DFT-r2SCAN gives In on Zn's site next to Sn on Zn's site in wurtzite ZnO (space group P63mc) (charge +1) (remark: such values missed their lab check, which had only other elements) an initial-state Zn 2p binding-energy shift from the perfect crystal (one atom 2.8 Å from the defect's centre) of 0.69 eV, an initial-state Zn 2p binding-energy shift from the perfect crystal (one atom 2.9 Å from the defect's centre) of 0.72 eV, an initial-state Zn 2p binding-energy shift from the perfect crystal (one atom 3.6 Å from the defect's centre) of 0.44 eV, an initial-state Zn 2p binding-energy shift from the perfect crystal (one atom 3.7 Å from the defect's centre) of 0.54 eV and an initial-state Zn 2p binding-energy shift from the perfect crystal (one atom 4.3 Å from the defect's centre) of 0.44 eV.